{"formula": "Ti at the Σ9 (114)[1-10] symmetric tilt grain boundary in fcc Rh", "case": "substitutional at Rh site, 0.82 solute atoms/nm²", "xc": "r2SCAN meta-GGA", "shortest Ti–Rh interatomic distance [Å]": 2.61, "Bader charge of the Ti solute [e]": 1.57, "additional expansion perpendicular to the boundary plane vs. the clean boundary [Å]": 0.01}